First-principles data

- CsAgTiF6 in P312: r2SCAN shifted to the HSE06 gap RI (long-wavelength limit) 1.49, ε$_∞$ 2.21, optical constant n at 589 nm 1.50, long-wavelength Δn 0.024, optical birefringence at 589 nm 0.028, Abbe number (ν$_d$) 45
- monoclinic YAg$_2$O$_4$ in No. 15: DFT-r2SCAN bulk modulus B$_0$ 151 GPa
- rhombohedral Ca$_5$Mn$_8$O$_{13}$ in No. 160: r2SCAN+U conduction-band density-of-states effective mass 0.37 m0, conduction-band effective DOS at 300 K 5.6e+18 cm⁻³, energy offset of the next same-spin conduction band 0.50 eV, absolute energy difference between the majority- and minority-spin conduction band edges 0.07 eV, effective hole mass 3.3 m0, hole density-of-states effective mass 2.1 m0
- K2LuIO6 in Fm-3m: DFT-r2SCAN formation energy relative to the convex hull 0.0 meV/atom, atomization energy per atom 4.30 eV/atom, crystallographic density D$_x$ 5.86 g/cc, formation enthalpy with spin-orbit coupling -1.858 eV/atom
- C26H22Ag2F14O4S2 in P-1: r2SCAN+rVV10 elastic stiffness C44 7.3 GPa, elastic stiffness C55 3.8 GPa, elastic stiffness C66 6.6 GPa, elastic stiffness C14 -0.1 GPa, elastic stiffness C15 2.3 GPa, elastic stiffness C16 0.1 GPa
- orthorhombic La$_2$CoS in No. 63: r2SCAN+rVV10 La 5d partial density of states at the Fermi level per eV per La atom 0.49, La 4f partial density of states at the Fermi level per eV per La atom 0.083, Co 3d partial density of states at the Fermi level per eV per Co atom 0.30, S 3p partial density of states at the Fermi level per eV per S atom 0.050
- tetragonal ordered Ba$_{0.25}$Sr$_{0.75}$Cl$_2$ in No. 139: r2SCAN+rVV10 energy offset between the first and second valence bands 0.00 eV
- triclinic C$_9$H$_{13}$N$_3$O$_4$ in No. 2: r2SCAN+rVV10 conduction-band density-of-states effective mass 8.3 m0, conduction-band effective DOS at 300 K 5.9e+20 cm⁻³, energy offset of the second conduction band from the first 0.00 eV, effective hole mass 7.3 m0, hole density-of-states effective mass 5.2 m0, effective density of states for holes at T = 300 K 2.9e+20 cm⁻³